Simulation summary

HSE06 gives C substituting for O together with added F near the amorphous SiO2/amorphous InGaZnO4 interface (structural model 2) (4.0 Å into the amorphous InGaZnO4 from interface 1) (remark: one site in one model; the glass itself may hold the carrier; includes a wider rearrangement of the stack; this method missed its lab check) a transition level above valence band of amorphous InGaZnO4 (+3/+1) of 2.47 eV.
HSE06 predicts that O interstitial near the amorphous Al2O3/amorphous InGaZnO4 interface (5.3 Å into the amorphous InGaZnO4 from interface 2, bonded to 1 Ga + 1 O + 1 Zn at charge +2, bonded to 1 Ga + 2 In at charge -2) (remark: one site in one model; this method missed its lab check) has a transition level above valence band of amorphous InGaZnO4 (+1/0) of 1.42 eV, a transition level below conduction band of amorphous InGaZnO4 (+1/0) of 1.20 eV, a transition level above valence band of amorphous Al2O3 (+1/0) of 1.34 eV and a transition level below conduction band of amorphous Al2O3 (+1/0) of 4.10 eV.
HISS gives missing O atom near the interface of amorphous HfO2 with amorphous InGaZnO4 (0.0 Å into the amorphous HfO2 from interface 1) (remark: one site in one model; one charge is only metastable; includes a wider rearrangement of the stack; a lower structure may be missing; the same calculation in HSE06 missed its lab check) a transition level above valence band of amorphous InGaZnO4 (+2/+1) of 4.88 eV and a transition level above valence band of amorphous InGaZnO4 (+2/0) of 4.09 eV.